| crystal | space group | system | method | result | observed |
|---|---|---|---|---|---|
| WCrCoCaSe6 | P3m1 | - | r2SCAN meta-GGA | ρ 6.31 g/cm^3; energy above the convex hull of competing phases 199 meV atom⁻¹; energy of cohesion 4.09 eV/atom | - |
| NbSc2O5 | P-1 | - | r2SCAN meta-GGA | ρ 4.78 g/cm^3; energy above the convex hull of competing phases 51 meV atom⁻¹; energy of cohesion 7.02 eV/atom | - |
| LiGeSe | P-3m1 | - | GGA-PBEsol | ρ 3.95 g/cm^3; energy above the convex hull of competing phases 67 meV atom⁻¹; density of states at the Fermi energy 0.04 per eV per atom | - |
| Ga4Co4Bi4O21 | P-3 | no spin | r2SCAN+U+rVV10 | ρ 7.77 g/cm^3 | - |
| MnGeBO5 | Cmme | - | r2SCAN+U | ρ 4.74 g/cm^3; energy above the convex hull of competing phases 131 meV atom⁻¹ | - |
| PdP2S4 | P21/c | no spin | r2SCAN+rVV10 | ρ 3.44 g/cm^3; energy of cohesion 3.62 eV/atom | - |
| yttrium vanadate (YVO4) | Pbcn | no spin | r2SCAN meta-GGA | ρ 4.62 g/cm^3; energy of cohesion 6.59 eV/atom | YVO4 (I41/amd): density 4.22 g/cm³ (298 K) |
| MgGeO2 | Pca21 | no spin | r2SCAN meta-GGA | ρ 3.60 g/cm^3; energy of cohesion 4.88 eV/atom | - |
| trizinc dinitride (Zn3N2) | P42/nmc | no spin | r2SCAN meta-GGA | ρ 6.40 g/cm^3; energy of cohesion 2.83 eV/atom | Zn3N2 (cubic, Ia-3): density 6.22 g/cm³ (298 K) |
| thiospinel Cr4FeCuS8 | - | - | r2SCAN meta-GGA | ρ 3.99 g/cm^3; energy above the convex hull of competing phases -20 meV atom⁻¹; energy of cohesion 4.24 eV/atom | - |
| NiSr4O5 | I-4 | - | r2SCAN+U | ρ 5.25 g/cm^3; energy above the convex hull of competing phases 51 meV atom⁻¹ | - |
| InRuCa3P4 | Cc | - | r2SCAN meta-GGA | ρ 3.73 g/cm^3; energy above the convex hull of competing phases 185 meV atom⁻¹; energy of cohesion 4.06 eV/atom; density of states at the Fermi energy 0.45 per eV per atom | - |
| Gd2La6O11 | Pm | - | r2SCAN meta-GGA | ρ 6.77 g/cm^3; energy above the convex hull of competing phases 39 meV atom⁻¹; energy of cohesion 6.83 eV/atom | - |
| NiLa2O5 | P21/m | - | r2SCAN+U | ρ 5.74 g/cm^3; energy above the convex hull of competing phases 241 meV atom⁻¹ | - |
| Y3B2 | P-6m2 | - | r2SCAN meta-GGA | ρ 4.78 g/cm^3; energy above the convex hull of competing phases 59 meV atom⁻¹; energy of cohesion 5.27 eV/atom; density of states at the Fermi energy 0.59 per eV per atom | - |
| rhodium ditelluride (RhTe2) | C2/m | no spin | r2SCAN+rVV10 | ρ 8.36 g/cm^3; energy of cohesion 4.09 eV/atom; density of states at the Fermi energy 0.188 per eV per atom | RhTe2 (pyrite, Pa-3): density 8.84 g/cm³ (polycrystal) |
| NiYB | P21/c | no spin | r2SCAN meta-GGA | ρ 5.89 g/cm^3; energy of cohesion 5.48 eV/atom; density of states at the Fermi energy 0.429 per eV per atom | - |
| MoW2O7 | P1 | - | r2SCAN meta-GGA | ρ 8.30 g/cm^3; energy above the convex hull of competing phases 64 meV atom⁻¹; energy of cohesion 6.29 eV/atom; density of states at the Fermi energy 0.24 per eV per atom | - |
| MoPtS4 | P63/mmc | - | r2SCAN+rVV10 | ρ 6.12 g/cm^3; energy above the convex hull of competing phases 85 meV atom⁻¹; energy of cohesion 4.70 eV/atom | - |
| InGaSb4 | P-3m1 | - | r2SCAN+rVV10 | ρ 6.95 g/cm^3; energy above the convex hull of competing phases 165 meV atom⁻¹; energy of cohesion 2.78 eV/atom; density of states at the Fermi energy 0.52 per eV per atom | - |
| Sc3Se3S | Cm | - | r2SCAN+rVV10 | ρ 4.40 g/cm^3; energy above the convex hull of competing phases 4 meV atom⁻¹; energy of cohesion 5.45 eV/atom; density of states at the Fermi energy 0.31 per eV per atom | - |
| Nb2S3 | P21/m | - | r2SCAN meta-GGA | ρ 5.14 g/cm^3; energy above the convex hull of competing phases 80 meV atom⁻¹; energy of cohesion 5.61 eV/atom; density of states at the Fermi energy 0.43 per eV per atom | Nb2S3 (phase not stated): density 6 g/cm³ (x-ray) |
| Rh2Fe2H | Cmce | - | r2SCAN meta-GGA | ρ 9.41 g/cm^3; energy above the convex hull of competing phases 97 meV atom⁻¹; energy of cohesion 4.60 eV/atom; density of states at the Fermi energy 0.55 per eV per atom | - |
| AlFeCuAgTe4 | Pmm2 | - | r2SCAN+rVV10 | ρ 5.66 g/cm^3; energy above the convex hull of competing phases 59 meV atom⁻¹; energy of cohesion 3.44 eV/atom | - |